| compound | space group | functional | result |
|---|---|---|---|
| RhAgF6 | No. 2 | DFT (r2SCAN) | effective density of valence states at 300 K 1.7e+20 per cm³; distance to the next valence band of its spin 0.20 eV; distance to the valence top of the other spin 0.32 eV |
| EuSc(BO3)2 | R-3 | DFT (r2SCAN) | effective density of valence states at 300 K 6.7e+19 per cm³; distance to the next valence band of its spin 0.23 eV; distance to the valence top of the other spin 0.47 eV |
| OsTlNaF6 | No. 149 | DFT (r2SCAN) | effective density of valence states at 300 K 1.4e+21 per cm³; distance to the next valence band of its spin 2.68 eV; distance to the valence top of the other spin 0.61 eV |
| C16H14CoN8 | No. 14 | r2SCAN+rVV10 | effective density of valence states at 300 K 3.3e+20 per cm³; distance to the next valence band of its spin 0.00 eV; distance to the valence top of the other spin 0.51 eV |
| UPt3Cs2S6 | No. 69 | r2SCAN+rVV10 | effective density of valence states at 300 K 1.1e+20 per cm³; distance to the next valence band of its spin 0.05 eV; distance to the valence top of the other spin 0.70 eV |
| Fe2KRbS4 | No. 5 | r2SCAN+rVV10 | effective density of valence states at 300 K 6e+19 per cm³; distance to the next valence band of its spin 0.19 eV; distance to the valence top of the other spin 0.02 eV |
| K3GdP2O8 | No. 11 | DFT (r2SCAN) | effective density of valence states at 300 K 1.3e+21 per cm³; distance to the next valence band of its spin 0.00 eV; distance to the valence top of the other spin 0.02 eV |
| VNa2F6 | No. 12 | r2SCAN+U | effective density of valence states at 300 K 4.7e+20 per cm³; distance to the next valence band of its spin 2.64 eV; distance to the valence top of the other spin 2.73 eV |
| MoPbLiF6 | No. 163 | r2SCAN+U | effective density of valence states at 300 K 1.1e+20 per cm³; distance to the next valence band of its spin 0.12 eV; distance to the valence top of the other spin 1.78 eV |
| In2Cu2O5 | No. 13 | DFT (r2SCAN) | effective density of valence states at 300 K 3.7e+20 per cm³; distance to the next valence band of its spin 0.05 eV; distance to the valence top of the other spin 0.01 eV |
| Cs3Ho3PuS8 | R-3m | r2SCAN+rVV10 | effective density of valence states at 300 K 7.3e+19 per cm³; distance to the next valence band of its spin 0.00 eV; distance to the valence top of the other spin 0.42 eV |
| PaHgF6 | No. 225 | DFT (r2SCAN) | effective density of valence states at 300 K 4.6e+20 per cm³ |